When Sr2PtTiO6 (I4/m) is calculated with r2SCAN + spin-orbit coupling, the valence spin splitting is 0.00 meV, the valence spin splitting coefficient α is 0.00 eV Å, the conduction spin splitting is 0.00 meV and the conduction spin splitting coefficient α is 0.00 eV Å.

When monoclinic F4Li2Pd (P21/c) is calculated with r2SCAN + spin-orbit coupling, the valence spin splitting is 0.00 meV, the valence spin splitting coefficient α is 0.00 eV Å, the conduction spin splitting is 0.00 meV and the conduction spin splitting coefficient α is 0.00 eV Å.

We ran r2SCAN + spin-orbit coupling on tetragonal Cu15Nb2S20Ta3 (P-42m) and found that its valence spin splitting is 0.00 meV, its conduction spin splitting is 0.00 meV and its conduction spin splitting coefficient α is 0.07 eV Å.

We ran r2SCAN + spin-orbit coupling on monoclinic CoInLa2O6 (P21/c) and found that its valence spin splitting is 0.00 meV, its valence spin splitting coefficient α is 0.00 eV Å, its conduction spin splitting is 0.00 meV and its conduction spin splitting coefficient α is 0.00 eV Å.

We ran r2SCAN + spin-orbit coupling on monoclinic Br6InSb (C2) and found that its valence spin splitting is 36 meV and its conduction spin splitting is 110 meV.

We ran r2SCAN + spin-orbit coupling on orthorhombic GaPSe4 (C2221) and found that its valence spin splitting is 0.00 meV, its valence spin splitting coefficient α is 0.15 eV Å and its conduction spin splitting is 29 meV.

We ran r2SCAN + spin-orbit coupling on Na4CaSi2Te6 (C2) and found that its valence spin splitting is 22 meV, its valence spin splitting coefficient α is 0.17 eV Å and its conduction spin splitting is 27 meV.

We ran r2SCAN + spin-orbit coupling on CsRbC2 (Pnma) and found that its valence spin splitting is 0.00 meV, its valence spin splitting coefficient α is 0.00 eV Å, its conduction spin splitting is 0.00 meV and its conduction spin splitting coefficient α is 0.00 eV Å.